First-principles data

gas-phase reaction Si(NMe2)3(OCH2CF3) → Si(NMe2)3 + OCH2CF3; ωB97M(2)//PBE0-D3(BJ) (remark: not checked against measurements); bond dissociation energy at 298 K (as an enthalpy): 524.1 kJ/mol
amorphous InGaZnO4 cooled from the melt at 3 K/ps, In atom (bonded to 6 O; to 5 O without the defect; 2.80 Å from the defect) at interstitial H (charge -1; as a hydroxyl; nearest metals Ga at 2.4 Å, Ga at 2.5 Å, Zn at 2.5 Å, Ga at 2.8 Å and In at 2.8 Å); LAK on r²SCAN geometries (remark: such values missed their lab check, which had only other elements; a learned potential made the glass; the structure isn't a minimum in HSE06; metals trap two of the electrons, and in HSE06 such forms are almost never as stable as charge +1; includes a lasting rearrangement of the glass); nuclear quadrupole interaction constant C_Q(¹¹⁵In): 98 MHz
stack of α-In2Se3 (fourfold side down), α-In2Se3 (fourfold side down) and α-In2Se3 (fourfold side up) (bottom to top) in AbBcA CbBaC AcBbA stacking, stacking written from the bottom layer up, anion sites capitalized; DFT-LDA (remark: not checked against measurements); fixed lattice constant (a = a_monolayer): 3.982 Å
amorphous phase of In-Ga-Zn-O with 1:1:4 cation stoichiometry, O atom (neighbours Zn at 1.94 Å (which has 4 O), Zn at 1.94 Å (4 O), Zn at 1.94 Å (4 O), Zn at 2.27 Å (5 O)), quenched sample no. 3, free of defects, convolved with a 1 eV broadening function, energies calibrated on the observed peak of ZnO; r²SCAN with half a core hole (remark: not checked against measurements; a learned potential made the glass); O K-edge absorption intensity at the top of peak 1 of 3 (as a cross section): 0.77 Mb; maximum cross-section σ_max of O K-edge absorption peak 2 of 3: 1.10 Mb; photoabsorption cross-section σ at the 3rd of 3 O K-edge peaks: 0.73 Mb
electron-attachment-induced cleavage of vapor-phase NbO(NH2) into neutral Nb(NH2) and the atomic oxygen anion; PBE0-D3(BJ)//ωB97X-D3(BJ) (remark: not checked against measurements); Eth (thermochemical, 0 K): 5.67 eV
gas-phase reaction CuH → Cu + H; PBE0-D3(BJ); interatomic distance from copper to the hydrogen atom of the leaving ligand in the reactant: 1.461 Å; total Wiberg-Mayer bond order to the leaving ligand: 0.94; relaxed bond force constant k_relaxed for the bond that dissociates: 223 N/m; QTAIM charge of the leaving ligand in the reactant: -0.21 e; De (frozen fragment geometries): 261 kJ/mol
an isolated pair of neutral Ge and Pb atoms, lowest electronic state found; scalar-relativistic r²SCAN; energy of the second-lowest electron configuration found relative to the lowest at r = 0.35 Å: 0.01 eV; energy of the second-lowest electron configuration found relative to the lowest at r = 0.4 Å: 0.77 eV; energy of the second-lowest electron configuration found relative to the lowest at r = 0.45 Å: 0.18 eV; energy of the second-lowest electron configuration found relative to the lowest at r = 0.5 Å: 0.57 eV; energy of the second-lowest electron configuration found relative to the lowest at r = 0.6 Å: 0.38 eV; energy of the second-lowest electron configuration found relative to the lowest at r = 1.8 Å: 0.65 eV
parallel bilayer of WS2 with its upper layer shifted 5/12 of the cell's long diagonal from AbA AbA stacking, under a vertical pressure of 8 GPa, sites lettered from the bottom, anions in capitals, AbA BcB is at 1/3; r²SCAN+rVV10 (remark: not checked against measurements); ΔH relative to AbA BcB: 30.24 meV per unit cell; interlayer separation measured between the facing planes of atoms: 2.673 Å; ΔV (top vacuum − bottom vacuum): -95.1 mV
reaction IrCp(CO)2* + O* → Ir(cyclo[CCHCHCHCH])(CO)2* + OH* on Ir(211); r²SCAN+rVV10//rev-vdW-DF2 (remark: the same calculation in rev-vdW-DF2 missed its lab check; a pose with a barely broken bond is lower); energy barrier measured from the isolated adsorbed reactants: 2.21 eV
a-InZnO (In:Zn = 1:2), Zn atom (neighbours O at 2.04, 2.07, 2.23, 2.29 and 2.39 Å; H at 1.71 Å; nearest metal Zn at 2.74 Å; 1.71 Å from the defect) at an O vacancy holding two H (charge 0; as two H on metals; the missing O was bonded to 2 In and 2 Zn; nearest metals Zn at 1.9 Å, In at 2.1 Å, In at 2.2 Å, Zn at 3.0 Å and Zn at 3.3 Å); HSE06 on r²SCAN geometries (remark: such values missed their lab check; a learned potential made the glass); electric quadrupole interaction constant C_Q(⁶⁷Zn): -17.0 MHz; quadrupolar asymmetry parameter ηQ: 0.78
polar orthorhombic (Pca21) ZrO2 with Gd on 6.25% of the cation sites, Sc on 6.25% of the cation sites and compensating vacancies on 3.12% of the O sites, stress-free, one quasi-random Zr28Gd2Sc2O62 cell, single domain, axis 1 the long one and 3 along the polarization as counted from fluorite; r²SCAN+rVV10 (remark: not checked against measurements; a more distorted form of the stress-free polar phase is lower); piezoelectric coefficient d33: -2.1 pm/V; piezoelectric coefficient d31: 0.9 pm/V; piezoelectric coefficient d32: -4.2 pm/V; piezoelectric coefficient d15: -0.2 pm/V; piezoelectric coefficient d24: 10.5 pm/V; thin-film piezoelectric coefficient d33,f along c, substrate-clamped: -3.26 pm/V
layered hexagonal GaN (constrained planar) with 16.7% of the cations replaced by Sc in complete columns along the c axis, unstrained Ga40Sc8N48 supercell; HSE06 on r²SCAN+rVV10 geometries (remark: not checked against measurements); energy difference from the wurtzite phase, E − E_wurtzite: 350.1 meV per formula unit